Relaxed structures from a DFT study of these cases:
- an O vacancy with 2 La in place of 2 Hf beside it near the interface of amorphous HfO2 on amorphous SiO2
- an O vacancy near the interface of amorphous HfO2 on amorphous SiO2

They can include metastable forms and reference structures, such as a clean host or a free molecule. Learned potentials proposed many of the starting structures, and made any amorphous part.

A periodic cell (Hf38La2O149Si35, charge -1, net moment 1 μB), relaxed in r2SCAN:
224
Lattice="11 0 0 0 11 0 0 0 24.3671" pbc="T T T"
O 7.036 3.633 0.087
Si 8.017 2.33 0.205
Hf 8.039 7.304 0.234
Hf 3.349 10.783 0.181
O 1.268 3.243 0.56
O 0.897 8.72 0.732
O 7.036 1.213 0.908
Hf 4.343 7.61 0.86
O 9.328 2.738 1.101
O 1.667 0.338 1.207
Hf 10.586 4.55 1.167
O 6.256 8.015 1.24
O 8.728 5.744 1.5
O 9.021 8.656 1.472
Hf 7.259 10.06 1.509
Hf 10.861 10.489 1.508
O 4.015 0.911 1.823
O 3.538 9.324 1.805
O 8.977 0.102 2.064
Hf 2.278 2.121 2.097
O 0.645 5.818 2.267
O 3.421 6.709 2.394
O 4.142 3.39 2.469
Hf 5.657 1.957 2.647
O 0.102 1.245 2.918
O 5.863 10.807 2.928
O 7.384 2.987 2.978
Hf 1.584 7.618 3.144
O 0.193 9.186 3.083
Hf 9.217 1.842 3.203
O 9.821 4.058 3.252
Hf 7.924 4.941 3.29
O 1.453 3.385 3.413
O 7.515 9.14 3.366
Hf 9.325 8.35 3.487
Hf 3.769 10.445 3.475
Hf 4.024 5.126 3.624
O 6 5.503 3.6
O 2.503 0.938 3.852
Hf 0.385 4.938 4.329
O 8.369 6.694 4.34
O 2.829 8.704 4.317
O 10.911 7.092 4.374
O 8.192 0.57 4.477
O 2.175 5.966 4.529
O 5.324 1.683 4.558
Hf 6.681 10.097 4.933
Hf 1.14 1.871 5.066
O 10.001 2.261 5.236
O 3.828 3.887 5.2
O 4.69 10.172 5.226
O 7.692 4.446 5.441
O 9.283 9.128 5.438
O 4.473 6.262 5.507
O 6.167 8.157 5.485
Hf 6.54 6.211 5.721
O 1.241 3.839 5.827
O 0.312 0.137 5.971
O 10.188 5.271 6.031
Hf 4.075 8.328 6.07
Hf 9.232 0.317 6.206
Hf 9.853 7.249 6.203
Hf 4.431 2.249 6.257
O 2.513 1.649 6.472
Hf 2.723 5.119 6.524
Hf 9.127 3.577 6.692
O 7.292 10.622 6.809
O 8.071 6.81 7.058
O 2.722 9.491 7.094
O 8.304 1.835 7.154
O 0.437 7.95 7.173
O 5.935 2.936 7.479
O 3.181 6.919 7.452
O 4.734 0.687 7.629
Hf 0.847 9.974 7.558
O 3.56 3.773 7.781
O 5.022 8.78 7.867
O 10.759 3.125 8.048
O 5.842 5.833 7.979
O 1.258 5.37 8.122
O 9.937 10.732 8.143
Hf 6.666 1.075 8.232
O 8.597 4.265 8.589
O 1.941 0.023 8.849
La 1.916 2.264 8.823
Hf 1.67 7.269 8.81
Hf 7.757 6.126 8.936
Hf 3.834 10.292 8.872
Hf 5.071 4.072 9.134
Hf 10.692 4.643 9.331
O 9.742 6.529 9.286
Hf 4.849 7.364 9.251
O 0.431 8.864 9.512
O 3.135 8.41 9.62
O 8.256 1.39 9.69
O 6.897 7.724 9.725
O 6.013 10.544 9.654
O 5.99 2.384 9.893
O 3.732 5.799 9.908
Hf 9.741 0.169 10.076
O 6.711 4.859 10.274
O 0.29 1.245 10.473
O 1.134 3.754 10.511
Hf 7.804 3.185 10.645
O 1.036 6.353 10.587
O 3.777 3.503 10.694
O 8.97 9.39 10.775
Hf 10.397 7.783 10.87
O 9.673 3.794 11.031
Hf 6.907 9.354 10.965
O 3.669 10.436 11.177
O 5.049 8.24 11.274
Hf 2.527 5.008 11.391
La 4.611 1.526 11.663
O 8.953 6.715 11.916
Hf 0.089 2.548 11.999
O 7.028 0 12.144
O 9.344 1.218 12.139
Si 4.019 9.19 12.119
O 2.266 1.921 12.31
O 7.137 2.556 12.452
O 0.249 8.111 12.593
Si 7.89 1.152 12.858
O 0.906 4.272 13.032
O 3.436 5.794 13.008
O 7.185 8.262 12.958
O 2.863 8.543 13.057
Si 8.344 7.132 13.322
O 5.061 9.758 13.315
Si 1.851 1.408 13.79
O 0.301 1.771 13.873
O 2.115 10.834 13.944
Si 10.972 7.713 14.121
Si 6.052 8.725 14.084
O 7.674 5.924 14.171
O 9.559 4.148 14.301
O 9.368 7.905 14.332
Si 0.154 4.61 14.432
Si 4.27 6.042 14.351
O 5.28 7.342 14.359
Si 2.293 9.316 14.383
O 7.834 0.899 14.461
O 5.059 4.635 14.624
O 0.311 6.209 14.581
O 2.858 2.151 14.826
O 0.924 8.7 14.978
Si 8.35 4.824 15.162
O 6.956 9.469 15.209
O 3.369 9.268 15.596
O 3.449 6.306 15.75
Si 7.727 10.855 15.683
O 0.627 3.949 15.834
O 7.195 3.861 15.795
Si 5.579 3.951 16.003
Si 3.372 2.023 16.348
O 4.926 2.489 16.286
O 9.097 5.538 16.405
O 9.207 10.786 16.365
O 0.27 1.448 16.839
O 6.787 0.369 16.892
O 3.075 0.537 16.879
Si 3.346 9.968 17.05
Si 0.845 2.97 17.093
O 5.042 4.862 17.248
Si 4.211 6.268 17.189
O 2.455 2.95 17.309
O 5.368 7.39 17.367
Si 10.02 0.634 17.497
O 4.771 9.886 17.727
Si 8.938 5.746 17.991
O 2.357 9.157 18.034
Si 6.194 10.467 18.089
O 9.128 1.786 18.251
O 7.658 6.623 18.277
O 3.14 6.585 18.359
O 7.062 9.13 18.41
O 0.133 3.467 18.469
Si 6.467 7.622 18.538
O 10.233 6.516 18.55
O 8.684 4.334 18.729
O 10.469 10.612 18.673
Si 9.658 3.101 19.06
Si 2.601 7.946 19.094
O 6.043 0.367 19.397
O 1.222 7.612 19.796
Si 10.684 7.218 19.929
O 5.895 7.267 20.009
Si 9.912 10.197 20.146
O 9.862 8.585 20.235
O 3.624 8.437 20.263
O 8.428 10.771 20.384
Si 7.028 0.512 20.653
O 9.652 2.885 20.674
O 7.196 2.093 20.853
O 10.491 6.16 21.141
Si 4.727 7.574 21.093
O 10.861 10.864 21.268
O 3.979 6.236 21.617
Si 8.36 2.859 21.665
O 6.324 10.867 21.938
O 7.81 4.327 22.042
O 5.429 8.422 22.297
O 0.941 1.849 22.641
Si 0.381 0.311 22.728
O 2.584 4.1 22.724
O 5.201 4.202 22.675
Si 10.638 6.544 22.717
O 0.98 7.507 22.736
Si 3.872 5.129 22.827
Si 6.176 9.687 23.007
O 1.677 10.259 23.017
O 8.582 2.037 23.056
Si 6.679 4.604 23.191
O 9.377 7.391 23.185
Si 1.996 2.778 23.487
O 6.745 6.125 23.641
O 10.757 5.267 23.709
Si 1.579 8.671 23.65
O 3.193 8.616 23.815
O 7.536 9.313 23.796
O 3.175 1.767 23.945
O 10.408 10.998 23.949
O 3.896 5.94 24.21
O 5.296 10.266 24.248

A periodic cell (Hf38La2O149Si35, charge +2), relaxed in r2SCAN:
224
Lattice="11 0 0 0 11 0 0 0 24.3671" pbc="T T T"
O 6.946 3.687 0.039
Hf 7.981 7.371 0.119
Si 7.904 2.372 0.154
Hf 3.311 10.778 0.241
O 1.157 3.288 0.616
O 0.909 8.655 0.834
O 6.953 1.265 0.934
Hf 4.303 7.553 0.938
O 9.225 2.809 1.049
Hf 10.485 4.594 1.112
O 6.205 8.023 1.24
O 1.636 0.285 1.3
O 8.656 5.799 1.416
O 8.969 8.708 1.432
Hf 7.193 10.095 1.472
Hf 10.786 10.514 1.485
O 3.962 0.903 1.888
O 3.452 9.286 1.901
O 8.926 0.161 2.029
Hf 2.21 2.126 2.086
O 0.559 5.888 2.303
O 3.336 6.673 2.495
O 4.06 3.368 2.558
Hf 5.591 1.965 2.719
O 0.086 1.404 2.831
O 7.308 3.021 2.966
Hf 1.515 7.776 3.04
O 5.794 10.823 2.983
Hf 9.152 1.91 3.105
Hf 7.808 5 3.126
O 0.088 9.269 3.091
O 9.736 4.124 3.195
O 7.463 9.184 3.329
Hf 9.239 8.345 3.432
Hf 3.723 10.451 3.518
O 1.445 3.443 3.599
O 5.894 5.497 3.577
Hf 3.924 5.085 3.709
O 2.477 0.972 3.877
Hf 0.308 5.063 4.236
O 8.291 6.676 4.243
O 8.123 0.634 4.428
O 10.915 7.202 4.376
O 2.741 8.711 4.396
O 5.277 1.69 4.669
O 2.124 5.866 4.736
Hf 6.647 10.122 4.906
Hf 1.048 1.865 4.973
O 9.958 2.324 5.136
O 3.642 3.784 5.318
O 4.64 10.168 5.301
O 7.577 4.437 5.361
O 6.13 8.158 5.426
O 9.139 9.117 5.404
O 0.184 0.079 5.464
O 4.487 6.183 5.585
Hf 6.593 6.227 5.705
O 10.154 5.325 5.887
Hf 9.195 0.355 6.105
Hf 4.119 8.256 6.058
Hf 9.913 7.384 6.217
Hf 4.337 2.192 6.348
O 1.113 3.662 6.279
O 2.289 1.284 6.548
Hf 9.023 3.654 6.456
Hf 2.77 5.174 6.655
O 7.284 10.681 6.786
O 8.121 6.811 7.032
O 0.376 8.387 7.134
Hf 1.2 10.455 7.095
O 8.407 1.879 7.188
O 2.78 9.29 7.237
O 0.25 3.325 7.44
O 5.927 2.871 7.481
O 3.337 6.876 7.628
O 1.126 5.765 7.831
O 4.591 0.809 7.921
O 3.519 3.721 7.907
O 5.1 8.737 7.859
O 10.312 10.889 7.877
O 5.936 5.765 8.019
Hf 6.768 1.043 8.295
O 8.985 4.369 8.325
Hf 1.636 7.648 8.642
Hf 7.841 6.05 8.947
Hf 4.003 10.156 8.916
O 2.058 10.944 8.893
Hf 10.848 4.829 9.149
La 2.183 2.122 9.211
Hf 5.22 3.978 9.185
O 9.82 6.612 9.259
Hf 4.931 7.304 9.278
O 6.148 10.443 9.537
O 8.42 1.11 9.672
O 3.187 8.383 9.716
O 0.36 9.053 9.743
O 6.971 7.637 9.762
Hf 10.135 10.838 9.829
O 6.063 2.232 9.986
O 4.029 5.681 10.049
O 6.98 4.599 10.145
O 1.148 6.398 10.335
O 1.188 3.854 10.391
O 0.224 1.305 10.461
O 3.833 3.38 10.718
Hf 7.955 2.841 10.768
O 9.707 3.853 10.779
O 9.063 9.374 10.826
Hf 10.426 7.701 10.938
Hf 7.039 9.388 10.958
O 3.885 10.678 11.1
O 5.131 8.386 11.203
Hf 2.577 5.116 11.335
O 8.873 6.723 11.847
Hf 0.035 2.699 11.961
Si 4.102 9.349 12.032
La 4.678 1.746 12.121
O 7.122 0.044 12.159
O 9.165 1.709 12.228
O 2.2 1.958 12.19
O 6.912 2.555 12.591
O 0.422 7.612 12.595
O 2.88 8.679 12.847
O 7.197 8.317 12.949
Si 7.822 1.225 13.006
O 0.842 4.343 13.02
O 3.4 5.838 12.987
Si 8.322 7.14 13.284
O 5.09 9.854 13.293
Si 1.788 1.414 13.679
O 0.252 1.806 13.784
O 2.04 10.846 13.802
O 7.627 5.958 14.134
Si 0.032 7.561 14.149
Si 6.044 8.768 14.068
O 9.432 7.866 14.227
Si 2.292 9.333 14.237
O 9.523 4.207 14.29
Si 4.262 6.075 14.332
O 5.246 7.389 14.277
Si 0.129 4.58 14.486
O 7.809 0.904 14.57
O 2.926 2.101 14.635
O 5.036 4.648 14.553
O 0.342 6.143 14.828
O 0.94 8.699 14.834
Si 8.307 4.879 15.151
O 6.943 9.465 15.22
O 3.378 9.259 15.431
O 7.17 3.88 15.745
O 3.461 6.326 15.732
O 0.568 3.787 15.815
Si 7.744 10.806 15.764
Si 5.557 3.937 15.932
O 4.958 2.432 16.098
Si 3.406 1.968 16.198
O 8.995 5.634 16.392
O 9.25 10.7 16.36
O 3.114 0.483 16.709
O 0.331 1.315 16.843
Si 3.37 9.914 16.914
O 6.856 0.306 17.006
Si 0.878 2.846 17.087
O 2.5 2.884 17.168
O 4.959 4.768 17.195
Si 4.187 6.21 17.192
O 5.391 7.27 17.413
Si 10.058 0.54 17.509
O 4.8 9.81 17.573
O 2.374 9.113 17.894
Si 8.933 5.721 18
Si 6.175 10.363 18.125
O 9.182 1.712 18.24
O 3.098 6.549 18.338
O 0.224 3.337 18.49
O 7.644 6.506 18.464
O 10.232 6.51 18.523
O 7.026 9.027 18.478
O 8.777 4.256 18.639
Si 6.446 7.515 18.625
O 10.459 10.524 18.702
Si 9.717 3.027 19.044
Si 2.576 7.949 19.017
O 5.949 0.227 19.449
O 1.188 7.691 19.736
Si 10.672 7.226 19.895
O 5.823 7.189 20.083
O 3.594 8.457 20.186
Si 9.872 10.155 20.173
O 9.806 8.546 20.275
O 8.392 10.749 20.419
Si 6.982 0.496 20.648
O 9.64 2.853 20.667
O 7.166 2.085 20.754
O 10.538 6.16 21.116
Si 4.637 7.608 21.098
O 10.853 10.823 21.284
Si 8.308 2.845 21.602
O 3.837 6.333 21.706
O 7.761 4.318 21.98
O 6.29 10.971 22.003
O 5.329 8.52 22.272
O 5.139 4.26 22.602
Si 0.364 0.293 22.729
O 0.929 1.833 22.686
Si 10.633 6.569 22.676
O 2.525 4.121 22.791
Si 3.81 5.162 22.85
O 0.98 7.516 22.777
O 8.471 2.035 23.024
Si 6.094 9.747 23.002
Si 6.626 4.638 23.106
O 9.379 7.433 23.144
O 1.66 10.246 23.109
Si 1.919 2.814 23.545
O 6.721 6.168 23.546
O 10.717 5.296 23.685
Si 1.573 8.647 23.721
O 7.463 9.346 23.781
O 3.185 8.604 23.91
O 10.373 10.984 23.941
O 3.064 1.832 24.152
O 3.892 5.904 24.282
O 5.262 10.307 24.304

A periodic cell (Hf38La2O149Si35, charge +1, net moment 1 μB), relaxed in r2SCAN:
224
Lattice="11 0 0 0 11 0 0 0 24.3671" pbc="T T T"
O 6.972 3.663 0.048
Hf 8.017 7.344 0.145
Si 7.952 2.363 0.169
Hf 3.322 10.776 0.219
O 1.187 3.284 0.585
O 0.821 8.745 0.647
O 7.01 1.246 0.942
Hf 4.313 7.596 0.904
O 9.267 2.8 1.062
Hf 10.552 4.606 1.148
O 6.226 8.012 1.228
O 1.66 0.295 1.274
O 8.692 5.784 1.45
O 9 8.678 1.435
Hf 10.837 10.457 1.437
Hf 7.241 10.071 1.486
O 4.013 0.9 1.853
O 3.469 9.3 1.878
O 8.986 0.12 2.03
Hf 2.267 2.133 2.05
O 0.597 5.883 2.321
O 4.132 3.377 2.504
O 3.403 6.69 2.47
Hf 5.642 1.957 2.696
O 0.129 1.403 2.862
O 7.357 3.009 2.98
O 0.179 9.168 3.04
O 5.843 10.804 2.971
Hf 9.192 1.878 3.108
O 9.794 4.112 3.226
Hf 7.874 4.981 3.186
Hf 1.598 7.661 3.199
O 7.508 9.139 3.323
Hf 9.306 8.317 3.441
O 1.501 3.463 3.471
Hf 3.774 10.459 3.504
O 5.954 5.479 3.609
Hf 3.986 5.084 3.667
O 2.531 0.983 3.853
Hf 0.339 5.016 4.314
O 8.347 6.667 4.284
O 8.149 0.605 4.416
O 10.929 7.165 4.444
O 2.814 8.727 4.423
O 5.288 1.694 4.632
O 2.163 5.967 4.628
Hf 1.064 1.89 4.915
Hf 6.703 10.076 4.905
O 9.97 2.296 5.156
O 3.711 3.814 5.26
O 4.706 10.165 5.279
O 7.655 4.428 5.409
O 6.17 8.127 5.444
O 9.166 9.117 5.395
O 0.212 0.076 5.452
O 4.497 6.188 5.577
Hf 6.601 6.186 5.737
O 1.202 3.789 5.901
O 10.172 5.332 5.982
Hf 9.22 0.352 6.101
Hf 4.16 8.264 6.068
Hf 4.347 2.195 6.31
Hf 9.889 7.369 6.258
O 2.283 1.336 6.519
Hf 9.101 3.625 6.554
Hf 2.759 5.168 6.596
O 7.315 10.65 6.789
O 8.095 6.826 7.067
O 0.396 8.367 7.141
Hf 1.202 10.444 7.079
O 8.383 1.856 7.179
O 2.821 9.354 7.199
O 5.914 2.873 7.463
O 3.297 6.904 7.576
O 4.621 0.775 7.839
O 0.035 3.22 7.824
O 3.516 3.731 7.834
O 1.164 5.686 7.892
O 5.101 8.742 7.876
O 10.319 10.89 7.876
O 5.911 5.774 8.021
Hf 6.755 1.036 8.269
O 8.834 4.359 8.401
Hf 1.617 7.591 8.649
O 2.055 0.001 8.866
Hf 3.967 10.184 8.898
La 2.001 2.216 9.015
Hf 7.803 6.065 8.981
Hf 5.184 3.979 9.159
Hf 10.777 4.769 9.189
O 9.797 6.623 9.227
Hf 4.898 7.317 9.284
O 6.108 10.465 9.553
O 8.399 1.117 9.677
O 3.159 8.392 9.688
O 0.345 9.057 9.745
O 6.925 7.659 9.779
Hf 10.114 10.841 9.829
O 6.037 2.238 9.952
O 3.973 5.69 10.023
O 6.896 4.626 10.192
O 1.127 6.407 10.369
O 0.211 1.269 10.522
O 1.143 3.847 10.459
O 3.769 3.373 10.639
Hf 7.916 2.863 10.755
O 9.67 3.864 10.828
O 9.03 9.374 10.81
Hf 10.408 7.702 10.919
Hf 7.006 9.399 10.956
O 3.832 10.654 11.105
O 5.089 8.376 11.22
Hf 2.548 5.104 11.323
O 8.845 6.721 11.829
La 4.613 1.74 12.018
Hf 0.013 2.686 11.988
Si 4.063 9.34 12.046
O 7.097 0.034 12.175
O 9.116 1.74 12.247
O 2.198 1.999 12.264
O 6.845 2.554 12.564
O 0.375 7.633 12.6
O 7.169 8.311 12.941
O 2.844 8.678 12.877
Si 7.766 1.244 13
O 3.381 5.82 12.991
O 0.802 4.338 13.063
Si 8.293 7.133 13.266
O 5.055 9.848 13.303
Si 1.768 1.434 13.732
O 0.22 1.786 13.812
O 2.05 10.866 13.843
O 7.599 5.944 14.112
Si 6.021 8.766 14.059
Si 10.994 7.573 14.151
O 9.39 7.857 14.228
Si 4.241 6.07 14.332
O 5.225 7.386 14.277
Si 2.261 9.344 14.261
O 9.502 4.21 14.356
Si 0.106 4.593 14.521
O 7.748 0.935 14.571
O 5.016 4.647 14.572
O 2.859 2.128 14.725
O 0.311 6.162 14.848
O 0.894 8.72 14.84
Si 8.271 4.9 15.167
O 6.92 9.471 15.209
O 3.333 9.254 15.471
O 3.461 6.335 15.746
Si 7.701 10.825 15.749
O 7.148 3.89 15.767
O 0.566 3.814 15.857
Si 5.536 3.936 15.949
O 4.94 2.436 16.135
Si 3.39 1.976 16.256
O 9.209 10.725 16.343
O 8.916 5.704 16.405
O 3.138 0.486 16.773
O 0.313 1.323 16.845
Si 3.352 9.912 16.949
O 6.801 0.31 16.991
Si 0.867 2.85 17.112
O 2.485 2.878 17.242
O 4.938 4.762 17.216
Si 4.216 6.228 17.191
O 5.475 7.235 17.368
Si 10.033 0.543 17.494
O 4.784 9.752 17.609
O 2.344 9.141 17.943
Si 8.927 5.729 18.014
Si 6.159 10.352 18.119
O 9.158 1.705 18.241
O 3.164 6.607 18.354
O 7.051 9.037 18.445
O 0.205 3.327 18.514
O 10.256 6.478 18.52
O 8.761 4.244 18.606
O 7.686 6.527 18.58
Si 6.471 7.528 18.617
O 10.437 10.511 18.672
Si 9.694 3.021 19.042
Si 2.582 7.97 19.052
O 5.941 0.21 19.45
O 1.201 7.637 19.745
Si 10.678 7.198 19.9
O 5.793 7.243 20.053
O 3.567 8.493 20.244
Si 9.87 10.147 20.153
O 9.831 8.537 20.261
O 8.382 10.72 20.4
Si 6.979 0.471 20.647
O 9.621 2.853 20.662
O 7.162 2.059 20.765
O 10.516 6.137 21.12
Si 4.636 7.623 21.108
O 10.838 10.852 21.249
Si 8.301 2.831 21.61
O 3.86 6.321 21.681
O 7.753 4.302 21.98
O 6.297 10.938 22.001
O 5.356 8.489 22.296
O 0.951 1.871 22.623
O 5.148 4.255 22.627
Si 0.384 0.333 22.683
Si 10.655 6.574 22.676
O 1.002 7.531 22.675
O 2.542 4.133 22.766
Si 3.823 5.171 22.844
O 8.495 2.028 23.027
Si 6.122 9.724 23.018
O 1.696 10.296 22.998
Si 6.639 4.623 23.128
O 9.394 7.429 23.144
Si 1.939 2.822 23.514
O 6.748 6.148 23.567
Si 1.569 8.697 23.602
O 10.769 5.329 23.714
O 7.497 9.332 23.786
O 10.417 0.047 23.917
O 3.173 8.637 23.867
O 3.084 1.833 24.113
O 3.89 5.936 24.261
O 5.279 10.283 24.306

A periodic cell (Hf38La2O149Si35, charge +2), relaxed in r2SCAN:
224
Lattice="11 0 0 0 11 0 0 0 24.3671" pbc="T T T"
O 6.951 3.673 0.044
Hf 7.983 7.369 0.109
Si 7.915 2.36 0.154
Hf 3.283 10.772 0.243
O 1.149 3.295 0.627
O 0.776 8.725 0.641
O 6.972 1.247 0.937
Hf 4.276 7.579 0.938
O 9.235 2.801 1.048
Hf 10.489 4.612 1.113
O 6.186 8.021 1.24
O 1.609 0.276 1.3
O 8.652 5.783 1.401
O 8.964 8.684 1.439
Hf 10.787 10.426 1.411
Hf 7.203 10.081 1.486
O 3.951 0.89 1.894
O 3.413 9.281 1.92
O 8.958 0.129 2.025
Hf 2.189 2.109 2.091
O 0.537 5.874 2.345
O 3.338 6.669 2.507
O 4.061 3.361 2.551
Hf 5.59 1.959 2.712
O 0.115 1.441 2.876
O 7.313 2.999 2.966
O 0.145 9.168 3.042
O 5.801 10.815 2.988
Hf 9.173 1.887 3.092
Hf 7.802 4.98 3.106
O 9.729 4.114 3.199
Hf 1.566 7.685 3.222
O 7.488 9.176 3.339
Hf 9.264 8.318 3.446
Hf 3.734 10.452 3.528
O 1.467 3.455 3.623
O 5.888 5.479 3.575
Hf 3.925 5.067 3.699
O 2.485 0.962 3.891
O 8.28 6.653 4.22
Hf 0.278 5.022 4.266
O 8.144 0.621 4.431
O 10.902 7.176 4.453
O 2.775 8.714 4.469
O 5.269 1.703 4.663
O 2.107 5.911 4.707
Hf 6.667 10.115 4.911
Hf 1.043 1.863 4.973
O 9.958 2.331 5.154
O 3.637 3.8 5.322
O 4.665 10.178 5.312
O 7.559 4.42 5.359
O 6.149 8.157 5.436
O 9.153 9.093 5.417
O 0.188 0.07 5.469
O 4.483 6.195 5.586
Hf 6.594 6.218 5.685
O 10.128 5.308 5.918
Hf 9.203 0.353 6.118
Hf 4.153 8.27 6.094
Hf 4.337 2.199 6.347
O 1.113 3.677 6.273
Hf 9.917 7.377 6.272
Hf 8.996 3.648 6.466
O 2.29 1.295 6.556
Hf 2.777 5.192 6.656
O 7.297 10.673 6.794
O 8.102 6.796 7.033
O 0.388 8.409 7.15
Hf 1.214 10.465 7.104
O 8.404 1.869 7.2
O 2.795 9.302 7.261
O 0.263 3.341 7.445
O 5.923 2.878 7.482
O 3.35 6.882 7.645
O 1.122 5.79 7.813
O 4.595 0.812 7.919
O 3.516 3.743 7.907
O 5.115 8.748 7.887
O 10.327 10.905 7.888
O 5.928 5.765 8.043
Hf 6.766 1.045 8.301
O 8.975 4.362 8.341
Hf 1.644 7.663 8.65
Hf 4.007 10.168 8.936
O 2.064 10.957 8.907
Hf 7.834 6.051 8.957
Hf 10.85 4.837 9.137
La 2.18 2.136 9.208
Hf 5.217 3.987 9.192
O 9.823 6.631 9.223
Hf 4.933 7.309 9.3
O 6.148 10.456 9.55
O 8.422 1.113 9.681
O 3.191 8.394 9.732
O 6.974 7.645 9.77
O 0.367 9.063 9.756
Hf 10.139 10.848 9.838
O 6.066 2.24 9.985
O 4.023 5.689 10.068
O 6.972 4.607 10.161
O 1.142 6.401 10.325
O 1.183 3.865 10.389
O 0.225 1.317 10.469
O 3.828 3.384 10.719
Hf 7.957 2.851 10.768
O 9.708 3.869 10.784
O 9.067 9.379 10.829
Hf 10.424 7.701 10.93
Hf 7.045 9.397 10.964
O 3.888 10.689 11.114
O 5.134 8.397 11.212
Hf 2.569 5.122 11.345
O 8.861 6.721 11.819
Hf 0.033 2.713 11.965
Si 4.102 9.356 12.041
La 4.673 1.76 12.13
O 7.127 0.046 12.17
O 9.165 1.723 12.233
O 2.198 1.971 12.197
O 6.91 2.562 12.589
O 0.419 7.582 12.587
O 2.873 8.685 12.844
O 7.193 8.313 12.943
Si 7.82 1.235 13.01
O 0.846 4.353 13.027
O 3.398 5.843 12.996
Si 8.314 7.128 13.261
O 5.088 9.855 13.304
Si 1.784 1.421 13.682
O 0.25 1.822 13.79
O 2.025 10.851 13.796
O 7.62 5.94 14.102
Si 0.026 7.551 14.141
Si 6.048 8.768 14.069
O 9.426 7.847 14.207
Si 2.277 9.338 14.231
O 9.53 4.212 14.301
Si 4.264 6.076 14.339
O 5.25 7.389 14.285
Si 0.135 4.583 14.497
O 7.801 0.919 14.574
O 2.929 2.093 14.639
O 5.034 4.645 14.555
O 0.345 6.145 14.841
O 0.921 8.704 14.817
Si 8.301 4.885 15.143
O 6.953 9.468 15.214
O 3.358 9.259 15.428
O 7.173 3.878 15.738
O 3.47 6.325 15.743
O 0.575 3.79 15.826
Si 7.748 10.811 15.76
Si 5.561 3.93 15.931
O 4.966 2.424 16.092
Si 3.415 1.961 16.202
O 9.259 10.704 16.338
O 8.96 5.671 16.381
O 3.129 0.479 16.722
O 0.344 1.31 16.837
Si 3.375 9.907 16.912
O 6.867 0.301 17.012
Si 0.89 2.841 17.091
O 2.512 2.88 17.17
O 4.962 4.754 17.197
Si 4.2 6.202 17.199
O 5.416 7.249 17.416
Si 10.066 0.535 17.493
O 4.818 9.786 17.543
O 2.385 9.11 17.901
Si 8.931 5.724 17.992
Si 6.18 10.348 18.118
O 9.191 1.705 18.23
O 3.118 6.547 18.348
O 0.238 3.322 18.498
O 7.65 6.489 18.511
O 10.233 6.514 18.505
O 7.039 9.017 18.472
O 8.793 4.246 18.601
Si 6.456 7.508 18.636
O 10.454 10.509 18.68
Si 9.723 3.02 19.034
Si 2.581 7.943 19.023
O 5.935 0.203 19.446
O 1.188 7.672 19.723
Si 10.669 7.22 19.885
O 5.821 7.205 20.092
O 3.585 8.458 20.201
Si 9.868 10.158 20.155
O 9.819 8.549 20.274
O 8.381 10.737 20.4
Si 6.971 0.479 20.642
O 7.155 2.069 20.747
O 9.625 2.853 20.655
O 10.509 6.149 21.099
Si 4.634 7.61 21.108
O 10.84 10.864 21.25
Si 8.295 2.835 21.593
O 3.842 6.328 21.709
O 7.746 4.305 21.975
O 6.287 10.958 22.002
O 5.32 8.512 22.292
O 5.131 4.254 22.626
Si 0.369 0.339 22.687
O 0.929 1.88 22.658
Si 10.643 6.581 22.654
O 0.995 7.532 22.665
O 2.524 4.136 22.808
Si 3.81 5.17 22.862
O 8.468 2.03 23.017
Si 6.082 9.746 23.014
O 1.681 10.299 23.021
Si 6.625 4.627 23.113
O 9.386 7.435 23.14
O 6.729 6.156 23.546
Si 1.912 2.831 23.553
Si 1.548 8.691 23.606
O 10.754 5.33 23.692
O 7.455 9.347 23.792
O 10.386 0.039 23.907
O 3.147 8.629 23.904
O 3.041 1.834 24.171
O 3.889 5.926 24.288
O 5.239 10.303 24.309
